Calculations on HfFeIrIn (F-43m) (+2.4% biaxial strain in the (110) plane) with PET-MAD-S 1.6 (machine-learned potential) yield a strain energy E<sub>s</sub> of 18.91 meV per atom and a mean in-plane stress σ<sub>∥</sub> (positive = tensile) of 7.586 GPa.
With LDA, we obtain for CaGaH5 (P21) (+1% biaxial strain in the (001) plane) a strain energy E<sub>s</sub> of 0.395 meV per atom and a mean in-plane stress σ<sub>∥</sub> (positive = tensile) of 0.971 GPa.
With HSE06, we obtain for 4H hexagonal Ag (biaxially strained by -2% in the (0001) plane) (remark: doubtful) a strain energy E<sub>s</sub> of 8.130 meV per atom.
Calculations on Ca1 Cs1 P1 (P4/nmm) (biaxially strained by +1% in the (001) plane) with PBEsol yield a strain energy E<sub>s</sub> of 0.924 meV per atom and a mean in-plane stress σ<sub>∥</sub> (positive = tensile) of 0.440 GPa.
Calculations on pyrochlore Sc<sub>2</sub>Si<sub>2</sub>O<sub>7</sub> (Fd-3m) (biaxially strained by -3% in the (111) plane) with r²SCAN+D3(BJ)-ATM yield a strain energy E<sub>s</sub> of 28.07 meV per atom and a mean in-plane stress σ<sub>∥</sub> (positive = tensile) of -17.25 GPa.
With PET-OMat-S (machine-learned potential), we obtain for Pb2Ge2STe3 (R3m) (+2.4% biaxial strain in the (0001) plane) a strain energy E<sub>s</sub> of 5.932 meV per atom and a mean in-plane stress σ<sub>∥</sub> (positive = tensile) of 1.283 GPa.
With MACE-MPA-0 (machine-learned potential), we obtain for S2 Se2 Te1 Zn5 (R3m) (biaxially strained by +3% in the (10-10) plane) a strain energy E<sub>s</sub> of 12.88 meV per atom and a mean in-plane stress σ<sub>∥</sub> (positive = tensile) of 2.853 GPa.
Calculations on In3AlAs4 (R3m) (+1.6% uniaxial strain along [11-20]) with PBEsol yield a strain energy E<sub>s</sub> of 1.587 meV per atom and an applied uniaxial stress (σ > 0 for tension) of 1.195 GPa.
Calculations on Al1 Ga2 P3 (I-4m2) (biaxially strained by +1% in the (001) plane) with GFN1-xTB (tight binding) yield a strain energy E<sub>s</sub> of 1.392 meV per atom and a mean in-plane stress σ<sub>∥</sub> (positive = tensile) of 1.012 GPa.
With PET-OMat-S (machine-learned potential), we obtain for MgCdSn2P2As2 (P1) (+1.5% uniaxial strain along [100]) a strain energy E<sub>s</sub> of 0.902 meV per atom and an applied uniaxial stress (σ > 0 for tension) of 0.700 GPa.
Calculations on Cu3PSe4 (P-43m) (+0.5% biaxial strain in the (001) plane) with HSE06 yield a strain energy E<sub>s</sub> of 0.237 meV per atom and a mean in-plane stress σ<sub>∥</sub> (positive = tensile) of 0.360 GPa.
With r2SCAN, we obtain for fergusonite LuNbO4 (C2/c) (+1.6% uniaxial strain along [100]) a strain energy E<sub>s</sub> of 0.928 meV per atom and an applied uniaxial stress (σ > 0 for tension) of 1.392 GPa.